freestanding (210)-oriented antipolar Pbca HfO2 thin film with a thickness of 12 cation layers, bare slab, Miller indices for a 10.0 × 5.2 × 5.0 Å cell / r²SCAN+rVV10 (remark: not checked against measurements) / mean cation Bader charge Q_B in cation layer 1 from the surface, averaged over the upper and lower faces 2.57 e / mean cation Bader charge Q_B in cation layer 2 from the surface, averaged over the upper and lower faces 2.64 e / mean cation Bader charge Q_B in cation layer 3 from the surface, averaged over the upper and lower faces 2.66 e / mean cation Bader charge Q_B in cation layer 4 from the surface, averaged over the upper and lower faces 2.66 e / mean cation Bader charge Q_B in cation layer 5 from the surface, averaged over the upper and lower faces 2.66 e / mean cation Bader charge Q_B in cation layer 6 from the surface, averaged over the upper and lower faces 2.66 e
freestanding (001)-oriented Hf0.5Zr0.5O2 thin film 6 cation layers thick, cut from the ferroelectric orthorhombic Pca2_1 phase, polar axis: c, cation order: alternating Hf/Zr planes, cell: 1×2 (53 Å²), adsorbates per cell: 1 OH⁻ (positive face) and 1 H⁺ (negative face) / r²SCAN+rVV10 (remark: not checked against measurements) / mean cation Bader charge Q_B in cation layer 1 from the positively polarised surface 2.61 e / mean cation Bader charge Q_B in cation layer 2 from the positively polarised surface 2.66 e / mean cation Bader charge Q_B in cation layer 3 from the positively polarised surface 2.66 e / mean cation Bader charge Q_B in cation layer 4 from the positively polarised surface 2.68 e / mean cation Bader charge Q_B in cation layer 5 from the positively polarised surface 2.67 e / mean cation Bader charge Q_B in cation layer 6 from the positively polarised surface 2.60 e
freestanding (111)-oriented ZrO2 thin film 5 cation layers thick, cut from the ferroelectric orthorhombic Pca2_1 phase, top and bottom surfaces each with 3 adsorbed HCl per 46 Å² cell, polar direction c / r²SCAN+rVV10 (remark: not checked against measurements; it may have no barrier to the lower form; only metastable) / mean cation Bader charge Q_B in cation layer 1 from the positively polarised surface 2.64 e / mean cation Bader charge Q_B in cation layer 2 from the positively polarised surface 2.68 e / mean cation Bader charge Q_B in cation layer 3 from the positively polarised surface 2.68 e / mean cation Bader charge Q_B in cation layer 4 from the positively polarised surface 2.68 e / mean cation Bader charge Q_B in cation layer 5 from the positively polarised surface 2.65 e